Calculated properties

Task: estimate the DFT-PBEsol result for LiTe₂Tl (I4̄2d).
Answer: harmonic mean of the directional hole effective masses 0.318 m_e

Q: What does DFT-r2SCAN give for As₄BaFe₂O₁₄ (C2/c) (remark: not the ground state; doubtful)?
A: The harmonic mean of the directional hole effective masses is 3.423 m_e.

Task: estimate the DFT-r2SCAN result for As₄BeGeSiZn (C2) (C2 order).
Answer: harmonic mean of the directional hole effective masses 0.209 m_e and configurational energy (I4̄ ordering taken as zero) -2.958 meV atom⁻¹

Q: What does rev-vdW-DF2 give for ordered Mo₀.₅W₀.₅S₁.₇₅Te₀.₂₅ (P3m1) (-0.8% uniaxial strain along [11-20])?
A: The harmonic mean of the directional hole effective masses is 1.289 m_e, the strain energy per atom is 0.815 meV atom⁻¹ and the axial stress under uniaxial loading (tensile positive) is -1.698 GPa.

Q: What does r²SCAN+D3(BJ) give for tetragonal urea (CH₄N₂O) (at 3 GPa)?
A: The harmonic mean of the directional hole effective masses is 4.349 m_e.

Task: estimate the GLLB-SC result for Ca₃P₂ (P6₃/mmc).
Answer: harmonic mean of the directional hole effective masses 1.774 m_e

Q: What does DFT (LDA) give for SiO2 (P6222) (-1.6% uniaxial strain along [0001]) (remark: doubtful)?
A: The harmonic mean of the directional hole effective masses is 2.356 m_e.

Q: What does DFT-r2SCAN give for Ba2SnTe3 (C2/c) (-1.5% biaxial strain in the (001) plane) (remark: doubtful: two programs disagree under PBEsol)?
A: The harmonic mean of the directional hole effective masses is 0.946 m_e.

Task: estimate the TASK result for Ba₂BiO₆Os (R3̄) (remark: doubtful).
Answer: harmonic mean of the directional hole effective masses 2.228 m_e

Q: What does MVS give for ordered Ga₀.₆₂₅Al₀.₃₇₅Te₀.₃₇₅Se₀.₆₂₅ (P3m1) (at 2 GPa)?
A: The harmonic mean of the directional hole effective masses is 0.476 m_e.

Q: What does DFT-PBEsol give for dolomite-type Cd₀.₅Mg₀.₅CO₃ (remark: doubtful)?
A: The harmonic mean of the directional hole effective masses is 2.694 m_e.

Task: estimate the DFT-PBEsol result for H₆PbPt (R3̄m).
Answer: harmonic mean of the directional hole effective masses 1.031 m_e

Task: estimate the DFT-PBEsol result for ordered Ga₀.₄Al₀.₆P (R3m) (+2.4% uniaxial strain along [11-20]).
Answer: harmonic mean of the directional hole effective masses 0.299 m_e, strain energy per atom 4.452 meV atom⁻¹ and axial stress under uniaxial loading (tensile positive) 2.938 GPa

Q: What does r²SCAN+D4 give for C10H24Cu2N4O8 (P-1) (at 0.5 GPa) (remark: not the ground state; doubtful)?
A: The harmonic mean of the directional hole effective masses is 3.237 m_e.

Task: estimate the HSE06+D3(BJ) result for C₆H₅FN₂ (P1̄) (at 6 GPa) (remark: doubtful).
Answer: harmonic mean of the directional hole effective masses 3.135 m_e

Q: What does DFT-HSE06 give for GaInO₆W (P3̄1c) (remark: doubtful)?
A: The harmonic mean of the directional hole effective masses is 1.825 m_e.